With transition-state theory on rev-vdW-DF2//r²SCAN+rVV10, we obtain for the reaction [C8H20NSi]* + HfCp(NMe2)3 → NMe2* + [C8H20NSi]Hf(C5H5)(NMe2)2* (HfCp(NMe2)3 = (cyclopentadienyl)tris(dimethylamido)hafnium) at a full inhibitor layer of butyl(dimethylamino)dimethylsilane (bound by SiMe2(nBu)(NMe2) → SiC8H20N* + ½ H2; 1.3 per nm²), less one molecule per cell, on clean Cu(111) surface (surface cell area 1.48 nm², p = 10 Pa) (remark: not checked against measurements; from a constrained structure, not a true saddle; the final products' energy is unknown; with estimated vibrations) a log10 of the net rate per site in s⁻¹, ignoring competing reactions (150 °C) of -22.5, a log10 of the net rate per site in s⁻¹, ignoring competing reactions (250 °C) of -18.7 and a log10 of the net rate per site in s⁻¹, ignoring competing reactions (350 °C) of -16.1.
Calculations on CHCHC* → CHC* + CH* on Al-terminated RuAl(100) with rev-vdW-DF2 (remark: this method missed its lab check) yield an activation barrier from the adsorbed reactant of 1.71 eV.
With scalar-relativistic ωB97M-V, we obtain for a neutral Nb atom interacting with a neutral La atom in vacuum (lowest electronic state found, classical scattering, repulsive part of the potential, vs. center-of-mass energy) (remark: not checked against measurements) a momentum-transfer cross section (at 100 eV) of 5.36 Å², a momentum-transfer cross section (at 300 eV) of 3.49 Å², a momentum-transfer cross section (at 1000 eV) of 1.93 Å² and a momentum-transfer cross section (at 3000 eV) of 1.05 Å².
Calculations on the electron-attachment-induced cleavage of vapor-phase CHFBr₂ into neutral CHFBr and the atomic bromine anion with CCSD(T)//ωB97X-D3(BJ) (remark: not checked against measurements) yield a thermochemical threshold energy at 0 K of -0.52 eV.
With DFT-PBEsol, we obtain for N diffusion in bulk hcp Ru (remark: the same calculation in r2SCAN missed its lab check) a migration barrier of the interstitial N of 1.06 eV.
With HISS, we obtain for Re on Hf's site in monoclinic HfO2 (space group P21/c) (net spin 2 μB at charge +1 and 3 μB at charge 0) (remark: a lower electronic state was found; such values missed their lab check) a vertical emission energy if radiative (electron capture at charge +1) of 1.43 eV and a vertical photoionization energy (electron release from charge 0) of 4.79 eV.
Calculations on a complex of the nitrogen vacancy and the gallium vacancy in wurtzite gallium nitride (spin state with total moment 1 μB for defect charge -1 and 0 μB for defect charge -2) with hybrid DFT (HSE06) (remark: the carrier changes its orbital on the way; such barriers missed their lab check, and real ones can be far lower) yield a classical capture barrier from the configuration-coordinate curves (electron capture at charge -1) of 0.21 eV, a Marcus capture barrier (electron capture at charge -1) of 0.27 eV and a Marcus capture barrier (hole capture at charge -2) of 0.62 eV.
Calculations on an adlayer of atomic Ti on Si/Ti-terminated C54-TiSi2(131) (axes a < b < c) (cell cross-section 1.11 nm^2) with optB88-vdW//rev-vdW-DF2 (remark: not checked against measurements; lies above a mixture of thinner and denser layers in rev-vdW-DF2) yield a mean formation energy per adsorbate (9.0 per nm², against Ti(s)) of 0.24 eV.
With r²SCAN+rVV10 on rescaled r²SCAN geometries, we obtain for a fluorine interstitial defect in molybdenum (space group Im3̄m, #229) (preferred site, F with 4 Mo nearest neighbors, HF as F source and H₂ as by-product) (remark: not checked against measurements) a solution energy (without zero-point energy) of 4.22 eV and a solution energy (with zero-point energy from r2SCAN) of 4.20 eV.
With HSE06-D3(BJ)//r²SCAN+rVV10, we obtain for the reaction O-H* + Hf(NO3)4 → O-Hf(NO3)3* + HNO3 at a full inhibitor layer of bis(dimethylamino)dimethylsilane (bound by SiMe2(NMe2)2 + H* → SiC4H12N* + C2H7N; 2.1 per nm²) on amorphous SiO2 with 4.1 OH per nm² (1.45 nm² cell) (remark: not checked against measurements; one patch of a glass that a learned potential made; the slab has a lower form) a reaction energy (from the separated reactants to the separated products) of 0.77 eV.
Calculations on an O atom (neighbours Ga at 1.88 Å (which has 4 O), Ga at 1.90 Å (4 O), In at 2.09 Å (5 O); 2.52 Å from the defect) at interstitial H (charge -1; as H on metal; nearest metals Ga at 1.6 Å, In at 1.9 Å, Ga at 2.7 Å, In at 2.9 Å and Ga at 3.0 Å) in amorphous InGaO_x (In/Ga = 1/1) with r²SCAN ΔSCF (remark: not checked against measurements; a learned potential made the glass; usually not the lowest form at this charge; without the cell's charged background, about 0.2 eV higher per unit of positive charge) yield a core-level O 1s binding-energy shift (relative to its element's mean in the defect-free film) of 0.22 eV.
With HSE06 on r²SCAN geometries, we obtain for an In atom (bonded to 6 O; 3.47 Å from the defect) at interstitial H (charge +1; as a hydroxyl; nearest metals In at 2.7 Å, In at 2.7 Å, In at 2.8 Å, In at 3.1 Å and In at 3.3 Å) in amorphous In₂O₃ (remark: such values missed their lab check, which had only other elements; a learned potential made the glass; includes a lasting rearrangement of the glass) a quadrupole coupling C_Q of ¹¹⁵In of -333 MHz.
Calculations on TiI₄ + Si₂Cl₆ → Ti(SiCl₃)I₃ + SiCl₃I (silylation, gas phase) with transition-state theory with Eckart tunneling on r²SCAN-D4//ωB97X-D3(BJ) (remark: not checked against measurements) yield a log10 of the rate constant in cm³ molecule⁻¹ s⁻¹ (100 °C, high-pressure limit) of -49.7, a log10 of the rate constant in cm³ molecule⁻¹ s⁻¹ (200 °C, high-pressure limit) of -42.5, a log10 of the rate constant in cm³ molecule⁻¹ s⁻¹ (300 °C, high-pressure limit) of -37.8 and a log10 of the rate constant in cm³ molecule⁻¹ s⁻¹ (400 °C, high-pressure limit) of -34.5.
With RPBE, we obtain for interstitial H at the Σ9 (221)[1-10] symmetric tilt grain boundary in fluorite CoSi2 (solute coverage of one atom per 1.27 nm²) (remark: not checked against measurements) a Rice-Wang change in the work of separation per solute atom (negative if embrittling) (solute at its most stable site on either fracture surface) of -0.58 eV.
With DFT-PBEsol, we obtain for Se diffusion along the Σ5 (310)[001] symmetric tilt grain boundary in fcc Ag (remark: the same calculation in r2SCAN missed its lab check; may depend on the cell's width) a migration barrier of the Se interstitial or interstitialcy (along [001]) of 0.38 eV.
Calculations on non-polar orthorhombic (Pbcn) HfO2 with Zr on 75% of the cation sites, with the dopants filling adjacent cation planes in turn, normal to the polar phase's b axis (unstrained Zr₂₄Hf₈O₆₄ supercell) with HSE06 on r²SCAN+rVV10 geometries (remark: not checked against measurements) yield a highest filled level relative to the polar Pca21 phase's (aligned at the anions) of -0.40 eV and a lowest empty level relative to the polar Pca21 phase's (aligned at the anions) of 0.23 eV.
Calculations on an O atom (bonded to 3 In; 3.67 Å from the defect) at an O vacancy (charge +2; the missing O was bonded to 2 In and 1 Ga; nearest metals Ga at 2.4 Å, In at 2.5 Å, In at 2.5 Å, Ga at 3.0 Å and Zn at 3.1 Å) in amorphous InGaZnO4 with DFT (r2SCAN) (remark: such values missed their lab check; a learned potential made the glass) yield a quadrupole coupling C_Q of ¹⁷O of 4.31 MHz and a field-gradient asymmetry η of 0.51.
Calculations on the reaction HfCp(NMe2)3 → Hf(C5H5)(NMe2)2* + NMe2* (HfCp(NMe2)3 = (cyclopentadienyl)tris(dimethylamido)hafnium) at a full inhibitor layer of bis(dimethylamino)dimethylsilane (bound by SiMe2(NMe2)2 → SiC4H12N* + C2H6N*; 1.3 per nm²) on clean W(110) surface (simulation cell cross-section 1.48 nm²) with optB88-vdW//r²SCAN+rVV10 (remark: not checked against measurements; the inhibitors move aside, over an unknown barrier) yield a reaction energy (from the separated reactants to the adsorbed products) of 1.11 eV.
With r²SCAN-D4/SMD//B3LYP-D4, we obtain for HF-mediated Si–N bond scission in the SiCN model cluster Si(OH)₃-NHSi(CH₃)₃ in water (extra explicit waters: 3, etchant: 1 M, mechanism: associative) (remark: this method missed its lab check; ωB97M-V's Si-N barriers are far below those from measured etch rates) a Gibbs energy barrier at 25 °C (largest rise from the reactants or any minimum reached first) of 18.1 kJ/mol and a log10 of the Eyring rate per bond in s⁻¹ (25 °C, 1 mol/L of etchant) of 9.6.
Calculations on an O atom (bonded to 1 In, 1 Ga and 1 Zn; 3.93 Å from the defect) at interstitial H (charge +1; as a hydroxyl; nearest metals Zn at 2.4 Å, In at 2.6 Å, Zn at 2.6 Å, Ga at 2.7 Å and In at 2.8 Å) in amorphous In-Ga-Zn oxide (In:Ga:Zn = 2:1:1) with DFT (r2SCAN) (remark: not checked against measurements; a learned potential made the glass; includes a lasting rearrangement of the glass; without the cell's charged background, about 0.2 eV higher per unit of positive charge; with the core hole its sign may differ) yield an initial-state O 1s binding-energy shift (relative to its element's mean in the defect-free film) of 0.08 eV and an initial-state O 1s binding-energy shift (relative to the same atom without the defect) of -0.27 eV.
With PBE0-D3(BJ)/SMD//B3LYP-D4 with no outer waters and a literature proton hydration energy, we obtain for the reaction [TiCl(OH)₃(H₂O)₂] + Cl⁻ + H⁺ ⇌ [TiOCl₂(H₂O)₃] + H₂O in aqueous solution (remark: not checked against measurements, and ωB97M-V/SMD's mean absolute error on binding constants is 8.1 log units; a structure keeps a stray imaginary mode) a log10 of the equilibrium constant at 25 °C of 7.3.
Calculations on the reaction Sc* + F* + Hacac(g) → Sc(acac)* + HF(g) at a top Sc atom (originally bonded to 6 F) on ScF₃(100) surface at a six-coordinate site (1.62 nm^2 surface supercell) with rev-vdW-DF2//r²SCAN+rVV10 (remark: not checked against measurements) yield a reaction energy of the ligand's uptake of -0.73 eV.
Calculations on MoO2Cl2 adsorbed on a full inhibitor layer of ethanol (bound by EtOH + OH* → C2H5O* + H2O; 5.4 per nm²), less one molecule per cell, on amorphous Al₂O₃ with 7.2×10¹⁴ OH/cm² (surface cell area 1.11 nm², p = 10 Pa) with transition-state theory on rev-vdW-DF2//r²SCAN+rVV10 (remark: not checked against measurements; one patch of a glass that a learned potential made; the slab has a lower form; with estimated vibrations) yield a log10 of the equilibrium fractional coverage by the intact molecule, ignoring reactions (400 °C) of -8.1.
With scalar-relativistic LDA, we obtain for a neutral Ta atom interacting with a neutral Re atom in vacuum (lowest state found, impact parameter b = 0, vs. Ecm) (remark: not checked against measurements; lacks spin-orbit coupling, which matters here) a distance of closest approach (at 1 eV) of 1.619 Å, a distance of closest approach (at 3 eV) of 1.587 Å, a distance of closest approach (at 10 eV) of 1.507 Å, a distance of closest approach (at 30 eV) of 1.375 Å and a distance of closest approach (at 100 eV) of 1.177 Å.
Calculations on O vacancy with 2 added H atoms near the amorphous Al₂O₃/amorphous SiO₂ interface (2.1 Å into the a-Al₂O₃ from interface 1) with DFT (r2SCAN) (remark: one site in one model; an unsure charge correction; a lower structure may be missing; the passivant doesn't stay bonded at the defect; not checked against measurements) yield a binding energy (positive if bound) relative to 2 separate atoms of interstitial H 2.1 Å into the amorphous Al2O3 (Fermi level at the VBM of amorphous Al2O3) of -0.64 eV.
With DFT (r2SCAN), we obtain for W at the coincidence boundary between Mo (110) and hexagonal wurtzite AlN (0001̄) terminated by N (on the highest-compression Mo site, 1 solute per 0.84 nm², 6:5 surface-cell ratio, 19.5° in-plane rotation, AlN under 1.4% and -0.6% strain) (remark: not checked against measurements; an idealized interface, with no sites tried inside the AlN) a segregation energy from a substitutional site in bulk Mo (negative if bound) of 0.34 eV.
With r²SCAN+rVV10//rev-vdW-DF2, we obtain for AlH(N(CH₃)₃) surface species on Al/Co-terminated CoAl(110) (remark: the same calculation in rev-vdW-DF2 missed its lab check; the slab's lower magnetic state isn't used) a formation energy (against Al(s), CH4(g), NH3(g) and H2(g)) of 0.05 eV.
With hybrid DFT (HSE06), we obtain for monoclinic (P21/c) Hf0.5Zr0.5O2 with Ge on 9.38% of the cation sites (stress-free, one quasi-random Zr15Hf14Ge3O64 cell) (remark: not checked against measurements) a shortest edge of the pseudocubic cell of 5.105 Å, a middle edge of the pseudocubic cell of 5.115 Å and a longest edge of the pseudocubic cell of 5.356 Å.
Calculations on the reaction Al(MeCp)I2* → Al(MeCp)I* + I* on Al/Sc-terminated Al3Sc(111) with harmonic transition-state theory on rev-vdW-DF2 (remark: this method missed its lab check on barriers) yield a log10 of the forward rate constant in s⁻¹ (200 °C) of 11.5, a log10 of the forward rate constant in s⁻¹ (300 °C) of 11.6, a log10 of the forward rate constant in s⁻¹ (400 °C) of 11.7 and a log10 of the reaction probability per collision from the gas (300 °C) of 0.0.
Calculations on the deprotonation of aqueous [In(NH₃)(H₂O)₅]³⁺ to give [In(NH₃)(OH)(H₂O)₄]²⁺ and H⁺ with ωB97M-V/SMD//B3LYP-D4 with 12 explicit outer waters (remark: this method missed its lab check; the method's mean absolute error on like measurements is 1.6 log units) yield a pKa at 25 °C of 3.2 and a standard Gibbs energy of reaction at 25 °C of 18.5 kJ/mol.
Calculations on perovskite-phase CaTiO₃ with Zr occupying 1 of the Ti sites in 8 formula units (stress-free, space group P1, pseudocubic axes a ≤ b ≤ c) with DFT-PBEsol (remark: the same calculation in PBEsol on the r2SCAN+rVV10 structure missed its lab check) yield an optical permittivity along a of 5.88, an optical permittivity along b of 5.89 and an optical permittivity along c of 5.83.
With B2GP-PLYP-D3(BJ)//ωB97X-D3(BJ), we obtain for the gas-phase dissociation TaCl5 → TaCl4 + Cl (remark: not checked against measurements) a bond dissociation energy at 0 K of 3.73 eV.